Simulation summary

1. YPd2Si (Pnma): r²SCAN volume 17.5 Å³/atom
2. Na2LaSbTe4 (P2/m): LDA volume 31.5 Å³/atom
3. Fe4CoAl (P4/mmm): PET-OMat-S (machine-learned potential) volume 11.6 Å³/atom
4. La2CoAuC (P4/mmm): PET-OMat-S (machine-learned potential) volume 21.1 Å³/atom